Simulation summary

| Formula | System | Method | Remark | Result |
|---|---|---|---|---|
| Ta$_{60}$Si$_{15}$C$_{25}$ as a non-crystalline solid | amorphized by a melt-quench cycle | LDA on PBEsol geometries | some light atoms bonded to each other; a learned potential made the glass | density of states at the Fermi level 0.45 states/(eV atom) |
| the aqueous oxidation of the Si-H bond of Si(SiH3)3-H (a cluster model of silicon) by H2O2 | 1 further explicit water, etchant at 1 mol/L, multistep oxidation | ωB97M-V/SMD//B3LYP-D4 | this method missed its lab check | Gibbs energy barrier at 25 °C (largest rise from the reactants or any minimum reached first) 157.7 kJ/mol; log10 of the Eyring rate per bond in s⁻¹ (25 °C, 1 mol/L of etchant) -14.8; log10 of the second-order Eyring rate constant per bond in L mol⁻¹ s⁻¹ (25 °C, dilute limit) -14.8 |
| gaseous Fe2(iPr-amd)4 | of the crystal in space group C2/c, Z = 2 (primitive cell) | r2SCAN on an unrelaxed geometry taken from a crystal | - | energy of the broken-symmetry S = 0 state relative to the S = 4 state 4.0 kJ/mol; energy of the S = 3 state relative to the S = 4 state 115 kJ/mol; energy of the broken-symmetry S = 1 state relative to the S = 4 state 117.0 kJ/mol; energy of the S = 2 state relative to the S = 4 state 227 kJ/mol; energy of the S = 5 state relative to the S = 4 state 254 kJ/mol; energy of the S = 0 state relative to the S = 4 state 451 kJ/mol |
| amorphous Al$_2$O$_3$ with 7.2 OH groups/nm² | surface O atom (bonded to H and 2 Al, and to Hf of the adsorbate; donating an H bond to O; 1.4 Å below the adsorbate-free surface's top heavy atom) beside intact adsorbed Hf(OEt)4, adsorbed at an areal density of 0.45/nm² | PBEsol ΔSCF on r2SCAN+rVV10 geometries | its lab check passed, but had no case like this; one small patch, and a learned potential made the glass; the surface is metastable, as it has a lower form; a bond of the surface opens | core-level O 1s binding energy (from the vacuum level of the adsorbate-free surface, calibrated to one measured line) 537.03 eV; core-level O 1s binding-energy shift (relative to the substrate's own line) 0.98 eV |
| non-crystalline In–Ga–Zn oxide with [In]:[Ga]:[Zn] = 4:1:1 | In atom (neighbours O at 2.05, 2.07, 2.16, 2.19 and 2.29 Å; nearest metal In at 3.16 Å; 1.97 Å from the defect) at an O vacancy (charge +2; the missing O was bonded to 4 In; nearest metals In at 2.0 Å, In at 2.3 Å, In at 2.5 Å, In at 2.6 Å and In at 3.1 Å) | r2SCAN ΔSCF | not checked against measurements; a learned potential made the glass; includes a lasting rearrangement of the glass; without the cell's charged background, about 0.2 eV higher per unit of positive charge | core-level In 3d binding-energy shift (relative to its element's mean in the defect-free film) 0.32 eV |
| product complex of the gas-phase protolysis Ni(EtCp)2 + HCl → Ni(EtCp)Cl + EtCpH | triplet; EtCpH: 1-ethylcyclopentadiene | r2SCAN-D4//ωB97X-D3(BJ) | not checked against measurements | enthalpy at 298 K relative to the separated reactants -34.3 kJ/mol |
| step CH$_3$CH(CH$_3$)OH* → CH$_3$C(CH$_3$)OH* + H* on COD-precovered Ru(0001) (1.3 COD/nm²) | 1.59 nm² cell, cod: 1,5-cyclooctadiene | rev-vdW-DF2 | this method missed its lab check on clean surfaces' barriers | activation barrier from the adsorbed reactant 0.84 eV |
| bare Co(0001) | C atom (bonded to H and 2 C, and to Co of the surface; one of 4 alike) of intact adsorbed CoCp2, coverage 1.19 per nm² | RPBE ΔSCF on r2SCAN+rVV10 geometries | not checked against measurements; partly dissociated, with a bond stretched by over 18%; at best metastable, as a reacted form is lower | core-level C 1s binding-energy shift (relative to C bonded to 4 H in gaseous CH4, after adding the adsorbate-free surface's work function) -2.25 eV |